Simulation summary

| compound | space group | system | method | result |
|---|---|---|---|---|
| Cu-Al compound Cu3Al | Pmmn | isolated Zn solute atom | r²SCAN | heat of solution of Zn -0.17 eV; heat of solution of Zn at saturation 0.01 eV; change of volume by one atom of Zn -0.6 Å³; binding energy of Zn with a vacancy 0.04 eV |
| TiW3 | Fm-3m | dilute Zn solute | r²SCAN | heat of solution of Zn 0.33 eV; heat of solution of Zn at saturation 0.87 eV; change of volume by one atom of Zn -0.9 Å³ |
| hafnium germanide HfGe | Pnma | isolated Zn solute atom | r²SCAN | heat of solution of Zn 0.24 eV; heat of solution of Zn at saturation 0.25 eV; change of volume by one atom of Zn -0.5 Å³ |